## TiTa2W3 [P2/m], (100) surface, 8.4-Å-thick slab
DFT (PBE) results
work function: 3.87 eV